{"compound": "Li3PSe3S", "space_group": "Cm", "method": "PBE+D4", "volume [Å³ per atom]": 21.5}
{"compound": "Sc2AlN3", "space_group": "Immm", "method": "PBE", "volume [Å³ per atom]": 10.6}